Computed values

Compound & Symmetry & Case & Theory & Remark & net magnetization [μ_B/atom] \\
\hline
Pr2O2Te & P-3m1 & - & r2SCAN+SOC & - & 0.80 \\
Ti2MnFePd2Al2 & P-4m2 & - & mBEEF & - & 0.12 \\
AgCo & R$\bar{3}$m & spins alternating (10-11) planes & LDA & - & 0.00 \\
AuCsTe$_3$U & Cmcm & - & PBEsol & - & 0.33 \\
CrAsS4 & C2/m & started as C2/m (form 1) & rVV10 & - & 0.49 \\
Mn$_2$Ni$_3$ & R$\bar{3}$m & -3.6% biaxial strain in the (10-10) plane & SOGGA11 & doubtful & 0.17 \\
Ca$_4$Co$_3$Ir$_3$Pb$_2$ & R$\bar{3}$m & +3% biaxial strain in the (0001) plane & PBEsol+SOC & - & 0.32 \\
LaMnAl6 & P4/mmm & spins ferromagnetic & HSE06 & - & 0.39 \\
UPdGa & P-62m & - & optB88-vdW+SOC & - & 0.61 \\
BaGdGe$_2$ & Cmcm & - & r2SCAN & - & 1.99 \\
NaAgRuCl6 & P312 & - & r2SCAN & - & 0.22 \\
CaS$_3$V & Cmc2$_1$ & - & r2SCAN & - & 0.16 \\
Te$_2$V & P6$_3$mc & at 1 GPa & HSE06 & doubtful & 0.52 \\
GdRbTe$_2$ & R$\bar{3}$m & on the lattice of RbCeTe2 & LDA+U+SOC & - & 1.74 \\
As$_2$BaMn$_2$O & P4/mmm & spins 120° spiral & PBEsol & - & 0.00 \\
Ge$_2$LaMnPt & I$\bar{4}$m2 & -2% biaxial strain in the (001) plane & mBEEF & - & 0.00 \\